DFT results

Within PET-MAD (a learned potential), Si migration along O-Si⁴⁺-O at the Si(001)/SiO2 interface (model A, around site 7, Si-O-Si angles 131° and 134°) is found to have a formation energy referenced to the atom in crystalline Si of 4.91 eV and a ΔE of the hop of -1.47 eV.